- hafnium iridium silicide (Hf₄Ir₇Si₆) (Im3̄m, #229): DFT (r2SCAN) CIE L* 76, CIE a* -3, colour coordinate b* -2, CIELAB chroma C* 4